Within PBEsol+D3, the (10-10) face of wurtzite HgTe (space group P6_3mc) (16.0 Å film) is found to have a surface formation energy of 0.35 J m⁻².

Within DFT-PBEsol, the (100) face of GaTiSb (space group Fdd2) (3.9 Å film) is found to have a surface formation energy of 1.24 J m⁻².